Simulation summary

Q: What does r2SCAN on HSE06 geometries give for a silicon-on-nitrogen substitution in wurtzite aluminium nitride in P6<sub>3</sub>mc (charge 0, spin 1/2, about C1 symmetry, nucleus: Al with 3 N at 1.87 to 1.88 Å and 1 Si at 2.22 Å, 2.22 Å from the atom with the most spin) (remark: the isotropic part lacks core polarization)?
A: The ²⁷Al isotropic hyperfine coupling constant is -15.7 MHz and the ²⁷Al anisotropic hyperfine constant b (A∥ = a + 2b) is 1.23 MHz.

Q: What does r2SCAN on HSE06 geometries give for a nitrogen-on-oxygen substitution next to a nitrogen-on-oxygen substitution in α-aluminum(III) oxide in R-3c (charge +1, spin 1/2, about C1 symmetry, nucleus: Al with 5 O at 1.84 to 1.98 Å and 1 N at 2.00 Å, 2.83 Å from the atom with the most spin) (remark: the isotropic part lacks core polarization)?
A: The ²⁷Al isotropic hyperfine coupling constant is 66.8 MHz and the ²⁷Al anisotropic hyperfine constant b (A∥ = a + 2b) is 6.54 MHz.